Computed values

Calculations on orthorhombic Cd5STe4 (space group No. 44) with MS2 (remark: doubtful: it includes the strain energy of another functional's geometry) yield a formation energy of -0.43 eV/atom.

With r²SCAN, we obtain for orthorhombic SnGaAgSc (space group No. 47) a formation energy of -0.38 eV/atom.

Calculations on hexagonal Ti2CAs (space group No. 194) with r²SCAN yield a formation energy of -1.05 eV/atom.

Calculations on Nb2Mo5W (space group I4/mmm) with HSE yield a formation energy of -0.11 eV/atom.

With PET-OMat-S (machine-learned potential), we obtain for monoclinic GaCdAgSe3 (space group No. 8) a formation energy of -0.49 eV/atom.

With SevenNet-l3i5 (machine-learned potential), we obtain for cubic GaAuZr (space group No. 216) a formation energy of -0.51 eV/atom.

With LDA, we obtain for Na4H4TeS3 (space group P1) (remark: doubtful: it includes the strain energy of another functional's geometry) a formation energy of -0.57 eV/atom.

With r²SCAN, we obtain for tetragonal KFr2H3 (space group No. 139) a formation energy of -0.20 eV/atom.